Ta3W2C5 [Immm], (001) surface, 15.5 Å film
functional: BEEF-vdW
electron work function: 4.82 eV

NbRhCuIn [F-43m, #216], (110) surface plane, 4.4-Å-thick slab
functional: GGA-PBEsol
electron work function: 4.41 eV

Sc2TiZn6 [P6/mmm], (10-10) surface, 12.8 Å film
functional: GGA-PBEsol
electron work function: 4.25 eV

TiSbSe4 [C2/m, #12], two-dimensional crystal, 1-layer slab
functional: r²SCAN-L
remark: doubtful
electron work function: 5.55 eV